* vanadium tungsten boride (VWB4) [Pmmm], [100] axis strained uniaxially by +1%: DFT-LDA density of electronic states g(E) within roughly 0.2 eV on either side of the Fermi level 0.456 states/eV per atom
* Ti2W7 [P-3m1], +3.6% uniaxial strain along [1-100]: DFT (PBEsol) density of electronic states g(E) within roughly 0.2 eV on either side of the Fermi level 0.661 states/eV per atom, E_strain 13.15 meV/atom, axial stress under uniaxial loading (tensile positive) 7.766 GPa
* ordered Ga0.2In0.8As0.2Sb0.8 [R3m], [0001] axis strained uniaxially by +1.5%: DFT (PBEsol) density of electronic states g(E) within roughly 0.2 eV on either side of the Fermi level 0.079 states/eV per atom, E_strain 1.631 meV/atom, axial stress under uniaxial loading (tensile positive) 1.090 GPa
* intermetallic SrIn [Pm-3m]: r2SCAN meta-GGA density of electronic states g(E) within roughly 0.2 eV on either side of the Fermi level 0.537 states/eV per atom, Fermi velocity averaged over the Fermi surface 8.238 10⁵ m/s, VRH shear modulus G 19.50 GPa, modulus of elasticity (Hill average) 48.21 GPa, total-energy difference E − E_R-3m -90.71 meV/atom, VRH Poisson's ratio 0.236
* intermetallic IrCoRhAl4 [Amm2], (001) plane strained biaxially by -2%: HSE06 hybrid DFT density of electronic states g(E) within roughly 0.2 eV on either side of the Fermi level 0.260 states/eV per atom, E_strain 13.70 meV/atom, average of the two in-plane principal stresses (tension taken as positive) -8.271 GPa
* D1a WNi4, [110] axis strained uniaxially by +2.4%: DFT-LDA density of electronic states g(E) within roughly 0.2 eV on either side of the Fermi level 0.899 states/eV per atom
* nickel indium gallium telluride (NiInGaTe4) [I-4]: DFT (PBEsol) density of electronic states g(E) within roughly 0.2 eV on either side of the Fermi level 0.807 states/eV per atom
* CoNiSi2 [P21/m]: DFT (PBEsol) density of electronic states g(E) within roughly 0.2 eV on either side of the Fermi level 0.369 states/eV per atom, spin polarisation of the electronic states near the Fermi level -24.86 %, max. atomic spin moment ms 0.329 μ_B